Computed values

PET-MAD-S 1.6 (machine-learned potential) gives Al2As5Ga2In (space group #44) a mean atomic volume of 23.9 Å3/atom.

OFR2 gives Rb2SiTe4Zn (space group #121) a mean atomic volume of 32.8 Å3/atom.

GGA-PBEsol predicts that AuIn4Sb5 (space group #160) has a mean atomic volume of 33.2 Å3/atom.

HSE predicts that Ag2MgSe4Si (space group #82) has a mean atomic volume of 25.3 Å3/atom.

r2SCAN+SOC gives Au3Bi2In (space group #139) a mean atomic volume of 24.8 Å3/atom.

HSE gives AuC4CuRb2 (space group #47) a mean atomic volume of 27.0 Å3/atom.

r2SCAN+SOC predicts that TiWSi4 (space group F222) has a mean atomic volume of 13.7 Å3/atom.

LDA predicts that MgSc2Sn (space group P4/mmm) has a mean atomic volume of 20.9 Å3/atom.

GGA-PBEsol gives Ca2SnP2 (space group Cmc21) a mean atomic volume of 23.6 Å3/atom.

MS1 gives Bi2CaO6Ti (space group #146) a mean atomic volume of 14.3 Å3/atom.

WC predicts that AgLiNaSb (space group #186) ((0001) biaxial strain, ε = +1%) has a mean atomic volume of 22.0 Å3/atom.

LDA predicts that N2TaTi (space group #164) has a mean atomic volume of 9.9 Å3/atom.

r2SCAN+rVV10 predicts that Ag3Ca2 (space group #71) has a mean atomic volume of 23.8 Å3/atom.

GGA-PBEsol predicts that CuIr2Pt (space group #225) has a mean atomic volume of 13.9 Å3/atom.

PET-MAD-S 1.6 (machine-learned potential) gives BaTa2As2O11 (space group R-3m) (+1.2% biaxial strain in the (11-20) plane) a mean atomic volume of 15.8 Å3/atom.

SevenNet-l3i5 (machine-learned potential) predicts that SSe2TeZn4 (space group #123) has a mean atomic volume of 20.1 Å3/atom.

r2SCAN+D4 predicts that AsGa5PSb3 (space group #160) has a mean atomic volume of 25.5 Å3/atom.

r²SCAN gives ScBiO4 (space group Cmmm) a mean atomic volume of 12.9 Å3/atom.

GGA-PBEsol gives Ge4Pt4STe3 (space group #146) a mean atomic volume of 19.6 Å3/atom.

LDA+SOC gives MgTi2 (space group #139) a mean atomic volume of 17.6 Å3/atom.

optB88-vdW gives AgCrHf (space group #129) a mean atomic volume of 16.7 Å3/atom.

PET-OMat-S+D3(BJ) (machine-learned potential) gives H6K2Sn (space group #164) a mean atomic volume of 13.9 Å3/atom.

HSE predicts that Pd5PtTa4 (space group #65) has a mean atomic volume of 15.8 Å3/atom.

rev-vdW-DF2 gives V2Se (space group P4/nmm) a mean atomic volume of 16.0 Å3/atom.

GGA-PBEsol gives Ag2MgPbS4 (space group #111) a mean atomic volume of 24.0 Å3/atom.

rVV10 gives BrH2La (space group #166) a mean atomic volume of 18.8 Å3/atom.

GGA-PBEsol gives ordered In0.2Ga0.8As (space group #82) a mean atomic volume of 23.7 Å3/atom.

GGA-PBEsol gives AsRuTa (space group #216) ((111) biaxial strain, ε = -1.5%) a mean atomic volume of 16.9 Å3/atom.

GGA-PBEsol gives ordered LaSn0.25Ge0.75 (space group #8) ((010) biaxial strain, ε = -3%) a mean atomic volume of 26.3 Å3/atom.

HSE gives AgHg2BSe4 (space group I-4) (-1.6% biaxial strain in the (001) plane) a mean atomic volume of 23.8 Å3/atom.

rVV10 predicts that NbS2Se2Sn (space group #2) has a mean atomic volume of 24.1 Å3/atom.

HSE gives HfSbTi (space group #107) a mean atomic volume of 19.9 Å3/atom.